First-principles data

r²SCAN run on half-Heusler HfPdSn [F-43m, #216] finished: electron effective mass = 0.53 mₑ
PBE+D3(BJ) run on CdSn2ZnO4 [P4mm], at 6 GPa finished: electron effective mass = 0.53 mₑ
LDA run on In2PI [P-6m2] (remark: doubtful) finished: electron effective mass = 1.37 mₑ
SCAN run on SnMoO5 [Pmn21] finished: electron effective mass = 1.12 mₑ
GLLB-SC run on GeSSeSn, nanosheet, ε = +2% along the shortest lattice translation, zero transverse strain (remark: doubtful) finished: electron effective mass = 0.18 mₑ
LDA run on NaTlO [P63mc], -0.5% biaxial strain in the (0001) plane finished: electron effective mass = 0.25 mₑ
LDA run on C4Sn3Zr [P-43m, #215], +0.5% [001] uniaxial strain finished: electron effective mass = 0.39 mₑ
GGA-PBE run on rock salt ILi finished: electron effective mass = 0.29 mₑ
r²SCAN run on MgCd4ZnS6 [P3m1], +2.4% biaxial strain in the (10-10) plane finished: electron effective mass = 0.18 mₑ
LDA run on BaBr3Cs [Pnma, #62], constrained to the CsPbBr3 lattice finished: electron effective mass = 0.70 mₑ
PBE+D3(BJ) run on Ga3InSe4 [P3m1, #156] finished: electron effective mass = 0.09 mₑ
RPBE run on Ge3O8Sn [C2/m, #12] finished: electron effective mass = 0.24 mₑ
GLLB-SC run on Ge3N8Si3 [Cc, #9], (001) biaxial strain, ε∥ = +3%, ε⊥ = 0 finished: electron effective mass = 0.34 mₑ
LAK run on C2GaNb [P63mc, #186], under biaxial strain of -1.5% in the (11-20) plane finished: electron effective mass = 0.30 mₑ
r²SCAN run on aktashite (As4Cu6Hg3S12), +1.5% [0001] uniaxial strain finished: electron effective mass = 0.12 mₑ
LAK run on As10Cu4Sn [R3m, #160] finished: electron effective mass = 0.18 mₑ